rev-vdW-DF2 run on the reaction MoCl5* → MoCl4* + Cl* on Mo(321) precovered with 10.8 NH per nm², 1.11 nm² cell (remark: this method missed its lab check on clean surfaces' barriers; the saddle has no imaginary mode on a rigid slab; the layer rearranges into a higher form than its reference, and a lower one may exist) finished: energy of the transition state relative to the gas-phase reactant = -3.57 eV
RPBE//rev-vdW-DF2 run on the reaction BH2N(C(CH3)(NCH3))(CH3)* → BHN(C(CH3)(NCH3))(CH3)* + H* on Ru(10-11) finished: energy of the transition state relative to the gas-phase reactant = -1.47 eV